Formula  Symmetry  Method  Result
CrN  P63/mmc, no. 194  HSE  calculated direct band gap 1.40 eV
CsPdH3  P63/mmc, no. 194  r²SCAN  DOS at EF 0.071 per eV per atom